Calculated properties

Calculations on thermal ALD of MoSi2 on Si-terminated hexagonal MoSi2(10-11) from Mo(N(CH3)2)4, then SiH4, then H2 (doses: 10 Pa for 2 s then 100 Pa for 10 s then 100 Pa for 10 s, with 5 s purges) with a mean-field microkinetic model on r²SCAN+rVV10//rev-vdW-DF2 (worse than guessing on published processes) (remark: this model missed its lab check; growth from the precursor alone may be false; the model has no sink for the precursor's carbon, so any that stays limits growth; saturation is unsure, as dense layers rebuild the surface; unlimited, CVD-like growth from an endless supply of gas, off the film's composition, with solid MoH (which is unstable to its elements at 300 °C, and so stands for an impure film) favoured) yield a net growth per cycle (GPC) of Mo at 100 °C of 7.2 atoms/nm² and a net growth per cycle (GPC) of Si at 100 °C of 3.2 atoms/nm². Calculations on thermal ALD of Mo on Mo(321) using Mo(C6H6)2 and H2O (doses: 10 Pa for 2 s then 100 Pa for 10 s, with 5 s purges) with a mean-field microkinetic model on rev-vdW-DF2 (worse than guessing on published processes) (remark: this model missed its lab check; every site acts as a step edge in the model; the precursor already loosens a ligand as it lands; the model has no sink for the precursor's carbon, so any that stays limits growth; saturation is unsure, as dense layers rebuild the surface; self-limited growth, with solid Mo2C favoured) yield a net growth per cycle (GPC) of Mo at 300 °C of 1.2 atoms/nm². With a mean-field microkinetic model on optB88-vdW//rev-vdW-DF2 (worse than guessing on published processes), we obtain for thermal ALD of Mo5Si3 on Si-terminated Mo5Si3(110) using Mo(N(CH3)2)4 followed by SiH3CH3 (doses: 10 Pa for 2 s then 100 Pa for 10 s, with 5 s purges) (remark: this model missed its lab check; growth from the precursor alone may be false; the model has no sink for the precursor's carbon, so any that stays limits growth; saturation is unsure, as dense layers rebuild the surface; no growth of Mo5Si3, with solid C favoured; that may be false, as this functional puts deposition too far uphill; the precursor alone deposits more if its residues can form a compound) a net growth per cycle (GPC) of Mo at 300 °C of 0.00 atoms/nm², a net growth per cycle (GPC) of Si at 300 °C of 0.00 atoms/nm², a net growth per cycle (GPC) of Mo at 400 °C of 0.00 atoms/nm² and a net growth per cycle (GPC) of Si at 400 °C of 0.00 atoms/nm².